## cubic ZnIrTaMg (space group F-43m)
r²SCAN results
formation energy: -0.37 eV/atom

## CsLiPbF6 (space group P312)
CAM-B3LYP results
theoretical energy gap: 8.74 eV

## rhombohedral Be6CdS7 (space group R3m)
PET-MAD-S 1.6+D3(BJ) (machine-learned potential) results
elastic tensor component C44: 43.78 GPa
Poisson's ratio νH in the Hill approximation: 0.251
polycrystalline longitudinal sound velocity: 7.312 km/s
transverse sound velocity vt of the polycrystalline aggregate: 4.218 km/s
Debye temperature from elastic constants: 559.3 K

## monoclinic TiZr2HfN2 (space group Pm)
GGA-PBEsol results
ρ(300 K): 27.9 μΩ cm

## CaMnCr4Se8 (space group F-43m), -1% uniaxial strain along [111]
HISS results
theoretical energy gap: 1.57 eV

## tetragonal InAgAuCu (space group P42/mmc), constrained to the PdAuAgIn lattice
r²SCAN results
ρ(300 K): 9.0 μΩ cm

## trigonal PbSi5C6 (space group P31m)
GFN1-xTB (tight binding) results
harmonic average of the effective mass of holes over crystal directions: 1.019 m_e

## monoclinic In2AgLiSe2S2 (space group C2)
GGA-PBEsol results
average electron effective mass: 0.14 m_e